First-principles data

compound & case & functional & remark & result \\
\hline
Si substituting for Co at the coincidence interface of B20 CoSi(001) with Ti(0001) & substituting for Co 1.1 Å from the interface plane, one antisite atom per 1.15 nm², matched at 6:15 surface cells, rotated by 0°, Ti strained by 3.4% and -0.5% & DFT (r2SCAN) & not checked against measurements; an idealized interface, with no sites tried inside the Ti; the partner has distorted; a lower, rearranged form isn't counted; may not be fully relaxed; the host has moments that may be an artifact; the interface was relaxed in a higher electronic state & segregation energy from substitutional solution in the CoSi bulk (negative when the solute is bound) -1.88 eV \\
C in place of Si at the B20 CoSi(001) ∥ O-terminated α-quartz SiO2(0001) coincidence interface & one solute atom per 1.54 nm², matched at 8:7 surface cells, rotated by 0°, SiO2 strained by 2.9% and 1.8% & RPBE & not checked against measurements; an idealized interface, with no sites tried inside the SiO2; the partner has distorted; the host has moments that may be an artifact; the interface was relaxed in a higher electronic state; the solute relaxes over 1 Å off that site & minimum segregation energy over all sites, relative to a substitutional site in bulk CoSi (negative if bound) -1.60 eV \\